Computed values

Compound, Space group, Theory, Formation energy [eV/atom]
Lu2ZrO5, No. 2, r²SCAN, -3.78
Re2BeSi3, No. 38, r²SCAN, -0.44
Ni2Pd3, No. 139, r²SCAN, 0.00
Y2Zr5O10N2, P-1, r²SCAN, -3.43